Calculated properties

| crystal | functional | remark | formation energy of the Ir vacancy [eV] | formation energy of the Ir self-interstitial [eV] |
|---|---|---|---|---|
| Ir self-diffusion along the Σ3 (111)[1-10] symmetric tilt grain boundary in fcc Ir | GGA-PBEsol | the same calculation in r2SCAN missed its lab check | 1.61 | 9.52 |